Hf(NH$_{3}$)I$_{2}$* → Hf(NH$_{3}$)I* + I* on Hf/N-terminated HfN(100) | rev-vdW-DF2 | d(Hf–I) at the transition state for the bond being cleaved: 4.01 Å | modulus of the imaginary harmonic frequency of the transition structure on a rigid slab: 58 cm⁻¹ | Q$_{ads}$^TS (Bader, net): -0.44 e | zero-point energy contribution to the forward activation barrier: -0.02 eV